{"formula": "hexagonal Y₃Ni₇B₂", "sg": "P6₃/mmc", "case": "neutral B-site vacancy (VB), Wyckoff position 2b (0, 0, 0.25), in the B-rich limit", "xc": "DFT (r2SCAN)", "unrelaxed defect formation energy [eV]": 1.33, "change in total magnetic moment [Bohr magnetons]": 0.0}
{"formula": "cubic Rb₂PdF₆", "sg": "Fm3̄m", "case": "Ba incorporated on the Rb sublattice (BaRb), defect formation energy minimized over growth conditions", "xc": "r2SCAN with HSE06 band edges", "remark": "further charges may be stable; Its formation energy is below zero at every Fermi level, so either the crystal takes up this defect in bulk, or a competing phase that would limit it isn't listed", "formation energy E_f of the defect with charge +1 for a Fermi level at the top of the valence band [eV]": -2.79, "formation energy E_f of the defect with charge 0 for a Fermi level at the top of the valence band [eV]": -0.54}
{"formula": "triclinic BaGa₂SiS₆", "sg": "P1", "case": "(010) face, terminated by S over Ga and, on the other side, terminated by S over Ba", "xc": "DFT (r2SCAN)", "average surface energy of the two slab faces [J m-2]": 0.41, "occupied surface-state energy relative to the VBM [eV]": 0.40, "average isotropic surface stress (positive = tensile) [N/m]": 0.3}
{"formula": "Ti₅Ge₁.₅Ga₁.₅", "sg": "P6₃/mcm", "case": "configurationally random alloy", "xc": "DFT (r2SCAN)", "average sphere-integrated spin moment magnitude per Ti atom [Bohr magnetons]": 0.17}
{"formula": "monoclinic Ti₆Mo₂Zn", "sg": "C2/m", "case": "(001) face, terminated by half a layer of Zn over Ti", "xc": "DFT (r2SCAN)", "work function [eV]": 3.76}
{"formula": "orthorhombic Na₂TiCl₄", "sg": "Pbam", "case": "(010) face, terminated by Na over Cl, from the bulk band edges", "xc": "hybrid DFT (HSE06)", "ionization potential [eV]": 4.90}
{"formula": "rhombohedral Sr₃CaRhO₆", "sg": "R3̄c", "case": "(022̄1) face, terminated by O over SrCaO (out of SrCaO₂) and O, from the bulk band edges", "xc": "DFT (r2SCAN)", "ionization potential [eV]": 3.42}
{"formula": "monoclinic bismuth(III) sulfide", "sg": "C2/m", "case": "(201̄) face, terminated by S over S and 2 Bi", "xc": "r2SCAN+rVV10", "mean in-plane tensile surface stress [N/m]": 0.5}
{"formula": "layered LiRhO₂", "case": "(0001) face, terminated by half a layer of Li over O", "xc": "DFT (r2SCAN)", "mean in-plane tensile surface stress [N/m]": -0.8}
{"formula": "stannite Cu2CdGeSe4", "sg": "I-42m", "case": "(101) surface, ending in half a plane of Cd over Se", "xc": "DFT (r2SCAN)", "average surface energy of the two slab faces [J m-2]": 0.49, "average isotropic surface stress (positive = tensile) [N/m]": -0.2}
{"formula": "La2Ti2O7", "sg": "P21", "case": "interstitial La", "xc": "hybrid DFT (HSE06)", "(3+/2+) defect level above the top of the valence band [eV]": 3.69, "(3+/2+) defect level below the bottom of the conduction band [eV]": 0.87}
{"formula": "L10 CoPt", "case": "dilute Ti impurity", "xc": "DFT (r2SCAN)", "remark": "it replaces Co", "ΔH_soln (at solute saturation) [eV]": 0.52, "volume difference relative to the pure host [Å³ per solute atom]": 4.1, "magnetic moment of the solute atom [Bohr magnetons]": -0.3}